Simulation summary

Q: What does DFT-PBEsol give for Ba₂SrPbF₄Cl₂I₂ (Pm)?
A: The avg. distance from Sr to its 4 NNs is 2.520 angstrom and the avg. distance from Pb to its 4 NNs is 2.511 angstrom.

Q: What does DFT-PBE give for BaSrF2I2 (Imma)?
A: The avg. distance from Sr to its 4 NNs is 2.512 angstrom.